Simulation summary

[r2SCAN] MgAgZnGa2 (space group Cmcm): average partial charge on magnesium by Bader partitioning = 1.56 e, average partial charge on silver by Bader partitioning = -0.57 e, average partial charge on zinc by Bader partitioning = -0.64 e, average partial charge on gallium by Bader partitioning = -0.17 e
[r2SCAN] Ba₂LaIr (space group R3m, #160): magnetic moment per atom = 0.04 μB/atom